Calculated properties

formula & case & theory & remark & result \\
\hline
2×1-reconstructed Si(001), otherwise H-terminated & reaction GeH3CH3(g) → GeH2CH3* + H* (dissociative adsorption) at the two atoms of one dimer (bare Si and bare Si), surface cell area 2.36 nm² & r2SCAN+rVV10 & not checked against measurements & precursor-state adsorption energy before reaction (negative = bound) -0.51 eV; E_rxn (product vs. separated reactants) -2.57 eV \\
α-cristobalite SiO2(101) with 2.4 OSiMe3 and 2.4 OH per nm² & reaction O-H* + SiMe3(NMe2) → O-SiMe3* + HNMe2 (first ligand exchange), surface cell area 1.63 nm² & ωB97M-V//r2SCAN+rVV10 with a CCSD(T) cluster correction & not checked against measurements & precursor-state adsorption energy before reaction (negative = bound) -0.59 eV; reaction energy from separated reactants to separated products -0.91 eV; product-complex energy relative to the separated reactants (products adsorbed, not yet desorbed) -1.21 eV; energy required to desorb the gaseous product 0.30 eV \\